compound, symmetry, case, method, remark, result
NbAl, Cmmm, -, DFT-r2SCAN, -, atomic volume 17 Å^3/atom
BiI₂LiTe, P3m1, -, r²SCAN+rVV10, -, atomic volume 36 Å^3/atom
Ba₄CaO₈Te, Cmmm, -, r²SCAN+rVV10, -, formation energy -2.7 eV per atom
Rh2HfSn, I4/mmm, face: (1 1 2), DFT-r2SCAN, -, surface energy of the most stable (112) termination 1.04 J/m^2; WF of the (112) termination with the lowest surface energy 4.61 eV
CaSnTe2, R-3m, -, r²SCAN+rVV10, -, atomic volume 32 Å^3/atom
BGe₆In₈O₂₈P, Cm, -, DFT-HSE06, -, calculated band-gap energy 3.6 eV
AlNbZn₂(0001) slab, P3m1, -, "RPA, on RPBE's structures", -, RPA adsorption energy of CO -0.80 eV
Ga₅NiSc, P4/mmm, -, DFT-r2SCAN, -, elastic shear modulus 48 GPa; elastic modulus 124 GPa
CuInMg₂O₁₆W₄, C2, -, DFT-HSE06, -, calculated E_g^dir 2.87 eV; calculated band gap including spin-orbit coupling 2.73 eV; density 5.89 g/cm3; formation energy ΔE_cp relative to the most competing phases 61 meV/atom
AlCr₂LiO₈V₂, Imm2, -, r²SCAN+U, -, density 4.37 g/cm3; formation energy ΔE_cp relative to the most competing phases 11 meV/atom
hafnium(IV) telluride, P3̄c1, -, optB86b-vdW, -, calculated band-gap energy 0.0 eV
C₃Ga₂Ge₄Ti₆, C2/c, -, DFT-r2SCAN, -, formation energy -0.7 eV per atom
CaAl3SiN5, P21, (102) surface, DFT-r2SCAN, -, surface formation energy 1.9 J/m^2
AlCdSbTe, Pmn2₁, Hᵢ, "r²SCAN+rVV10, against HSE06's band edges", -, donor transition level below the conduction band minimum 0.99 eV; acceptor level above the VBM 0.85 eV; deepest defect level measured from the nearest band edge 0.85 eV; formation energy of H_i⁺ at the VBM 1.00 eV
N₂Te₃Y₄, C2/m, -, DFT-r2SCAN, -, bulk modulus B 48 GPa
Ba₆Cu₃Ge₄Li₇MgS₂₄Si₂, P1, -, DFT-r2SCAN, -, atomic volume 23 Å^3/atom
NiPb₁₅S₃₂, C2, -, DFT-HSE06, -, largest site-resolved magnetic moment 1.50 μ_B; magnetization 0.02 T
GeSi₈, F4̄3m, -, DFT-HSE06, -, atomic volume 20 Å^3/atom
lead metaborate, P2/c, -, DFT-r2SCAN, -, magnetization M 0.0 μB/atom
I₃InSn, Pnma, -, r²SCAN+rVV10, -, density 5.16 g/cm3; formation energy ΔE_cp relative to the most competing phases 13 meV/atom; energy of cohesion 2.60 eV per atom
Al₄As₁₁In₈Sb, Cm, -, r²SCAN+rVV10, -, density 5.12 g/cm3; energy of cohesion 3.44 eV per atom
nickelous nitrate, Pa3̄, -, r²SCAN+U, -, density 2.98 g/cm3; formation energy ΔE_cp relative to the most competing phases -135 meV/atom
Ac₃CdNaO₆, R3̄c, -, DFT-r2SCAN, -, density 8.57 g/cm3; formation energy ΔE_cp relative to the most competing phases 5 meV/atom; energy of cohesion 5.58 eV per atom
O₇S₂Ti₃Y₂, Cmc2₁, -, DFT-r2SCAN, -, bulk modulus B 106 GPa
Cu₂IrRh, P4/nmm, -, DFT-r2SCAN, -, formation energy 0.0 eV per atom
Al₂C₃N₆, R3̄c, -, DFT-r2SCAN, -, atomic volume 11 Å^3/atom
Cr18Si5O33(CH3)5(BO3), R3, -, r²SCAN+U+rVV10, -, elastic shear modulus 28 GPa; elastic modulus 67 GPa
Rh₃Y(011̄2) slab, R3̄m, -, DFT-r2SCAN, -, surface formation energy 1.9 J/m^2
Hf₄Te₄V, I4/m, -, DFT-PBEsol, -, density 10.43 g/cm3; formation energy ΔE_cp relative to the most competing phases 18 meV/atom; N(E_F) 0.48 per eV per atom
B₆InNb₂SnTi₂, P3m1, -, DFT-r2SCAN, -, formation energy -0.8 eV per atom
Ag₂HgS₃SeSi(111̄) slab, Cm, -, DFT-r2SCAN, perhaps lowered by a distortion, surface formation energy 0.3 J/m^2
Ga₂S₂Se, Cmc2₁, -, r²SCAN+rVV10, -, magnetization M 0.0 μB/atom